WZnSrBaO$_{6}$ (F$\bar{4}$3m) was studied in r²SCAN, where its energy of formation equals -2.70 eV/atom.